Compound	Symmetry	Theory	Calculated SOC-corrected minimum direct gap [eV]
SnCl$_{4}$	No. 14	r2SCAN+rVV10	3.73
Ga$_{2}$Te$_{2}$S	No. 44	r2SCAN+rVV10	1.79